- NiCu5Co4 (#10), +1.6% [100] uniaxial strain: LDA near-Fermi-level density of states (DOS, window half-width ≈ 0.2 eV) 1.200 states/eV per atom, DOS spin polarization near E_F -66.20 %, maximum spin magnetic moment on a single atom 1.647 μ_B
- Cr3B4 (#71), at p = 12 GPa: rSCAN near-Fermi-level density of states (DOS, window half-width ≈ 0.2 eV) 0.574 states/eV per atom
- CuNi2Co7 (#156), -3.6% axial strain along [0001] at fixed cross-section: r²SCAN near-Fermi-level density of states (DOS, window half-width ≈ 0.2 eV) 0.665 states/eV per atom, DOS spin polarization near E_F -61.16 %, maximum spin magnetic moment on a single atom 1.836 μ_B, energy relative to the unstrained structure 18.78 meV per atom, uniaxial stress (tension positive) -15.88 GPa
- dihafnium nitride (#141), +2.4% axial strain along [110] at fixed cross-section: r²SCAN near-Fermi-level density of states (DOS, window half-width ≈ 0.2 eV) 0.426 states/eV per atom, energy relative to the unstrained structure 8.555 meV per atom, uniaxial stress (tension positive) 7.369 GPa